Simulation summary

Task: estimate the r²SCAN result for the (110) surface of Pb2TiO4 in P42/mbc.
Answer: surface energy γ 0.4 J/m^2

Q: What does r2SCAN+D4 give for Mo₃AlSi₂ON₈H₃(111) in Cm (remark: may be polar)?
A: The surface energy γ is 3.1 J/m^2.

Q: What does r²SCAN give for the (10-12) surface of Nb2Co3Al in P63/mmc?
A: The surface energy γ is 2.6 J/m^2.

Task: estimate the r²SCAN result for the (310) surface of Tl2ZnO4 in Fd-3m.
Answer: surface energy γ 0.8 J/m^2

Task: estimate the r2SCAN+rVV10 result for Be₃CdSe₄(130) in Pna2₁.
Answer: surface energy γ 0.6 J/m^2

Q: What does r2SCAN+rVV10 give for VO₁₀N₃(100) in P2₁/c?
A: The surface energy γ is 0.1 J/m^2.

Task: estimate the r²SCAN result for the (110) surface of Zn15Hf16RuO48 in P1.
Answer: surface energy γ 1.5 J/m^2

Q: What does r2SCAN+rVV10 give for B20 CoSi(110) in P2₁3 (no spin)?
A: The surface energy γ is 2.5 J/m^2.

Q: What does r²SCAN give for AlLaSrGeO₆(100) in F4̄3m (remark: may be polar)?
A: The surface energy γ is 1.6 J/m^2.

Q: What does r²SCAN give for Pd₈AgCs₁₅I₁₆Cl₃₂(010) in Imm2?
A: The surface energy γ is 0.2 J/m^2.

Q: What does r²SCAN give for Al₁₆Mg₁₃(310) in I4̄3m?
A: The surface energy γ is 0.8 J/m^2.

Q: What does r2SCAN+D4 give for Ge₃TeSe₂(112̄0) in P3m1?
A: The surface energy γ is 0.4 J/m^2.

Q: What does r²SCAN give for the (310) surface of Mn4ScN5 in I4/m?
A: The surface energy γ is 1.0 J/m^2.

Task: estimate the PBEsol result for ordered TaNiIn₀.₇₅Ga₀.₂₅(310) in P4̄3m (no spin) (remark: may be polar).
Answer: surface energy γ 2.4 J/m^2

Q: What does PBEsol give for cubic Hf₃N₄(211) in I4̄3d (remark: may be polar)?
A: The surface energy γ is 2.3 J/m^2.

Q: What does r²SCAN give for the (110) surface of HfNiAl in Imma (no spin)?
A: The surface energy γ is 2.1 J/m^2.